Calculated properties

HSE06 predicts that CoPdNi4 in F-43m, no. 216 (remark: doubtful) has a net moment of 1.04 μB/atom.
HSE06 predicts that ordered Hf0.25Zr0.75C in Pm-3m, no. 221 (fixed HfNb3C4 cell) has a calculated band gap of 0.00 eV.